First-principles data

[vdW-DF2] Mo(CO)6 on unpassivated, bare Ti(0001), coverage 0.84 per nm², intact (remark: at best metastable, as a reacted form is lower in r2SCAN+rVV10): shortest Mo(adsorbate)-Ti(surface) bond length = 2.77 Å